PBEsol gives V₂Hf₂CN₂ (Imm2) a B0 of 237 GPa.